Calculated properties

Mg₂AsH (R3̄m); HSE06; formation enthalpy: -0.25 eV per atom
AgMg2GaS4 (I-42m); PET-OMat-S (machine-learned potential); formation enthalpy: -0.97 eV per atom
Ti₃AuAl₂ (P4/mmm); r²SCAN+SOC; formation enthalpy: -0.46 eV per atom
KLiB₂O₄ (I4̄); r²SCAN+D3(BJ)-ATM; formation enthalpy: -2.27 eV per atom
Ti₂RuZn (P4/mmm); PET-OMAD-S (machine-learned potential); formation enthalpy: -0.44 eV per atom
molybdenum triselenide (MoSe₃) (Im3̄); HSE06; formation enthalpy: -0.24 eV per atom
chalcopyrite magnesium silicon arsenide (I4̄2d); PBEsol; formation enthalpy: -0.29 eV per atom
WVC (P3̄m1); HSE06; formation enthalpy: -0.37 eV per atom
ScGaN₂ (Cm); PBEsol; formation enthalpy: -1.11 eV per atom
Cs₂Na₂OIBr (I4mm); r²SCAN+D3(BJ)-ATM; formation enthalpy: -1.66 eV per atom
Sc₂MoAlGa₂ (C2/m); PET-OMAD-S (machine-learned potential); formation enthalpy: -0.48 eV per atom
TiPd (P4/nmm); RPA@r²SCAN; formation enthalpy: -0.53 eV per atom
La₂InCd (P4/mmm); HSE06; formation enthalpy: -0.51 eV per atom
Ag2HgI4 (I-42m); SevenNet-l3i5 (machine-learned potential); formation enthalpy: -0.40 eV per atom
Cu₃Ti (Fm3̄m); HSE06; formation enthalpy: 0.01 eV per atom
Cu₂HgIn₂Se₃S₂ (Cm); SCAN (remark: doubtful: it includes the strain energy of another functional's geometry); formation enthalpy: -0.49 eV per atom
BaIn₂Te₃Se (C2); PBEsol; formation enthalpy: -0.80 eV per atom
HgCd2ZnTe4 (I-4); PBEsol; formation enthalpy: -0.32 eV per atom
Ga₅P₃Sb₂ (R3m); r²SCAN; formation enthalpy: -0.32 eV per atom
NbWS₃Se (P3m1); LDA (remark: doubtful: it includes the strain energy of another functional's geometry); formation enthalpy: -0.98 eV per atom
Au₂Ga₂Se₃Te (C2); r²SCAN+D3(BJ) (remark: doubtful: it includes the strain energy of another functional's geometry); formation enthalpy: -0.34 eV per atom
Sc₃As₂S (Immm); vdW-DF-cx (remark: doubtful: it includes the strain energy of another functional's geometry); formation enthalpy: -1.67 eV per atom
RbKLi₂Te₂ (P4mm); GAM; formation enthalpy: -0.84 eV per atom
Cd₄Hg₂S₄TeSe (P1); LDA; formation enthalpy: -0.46 eV per atom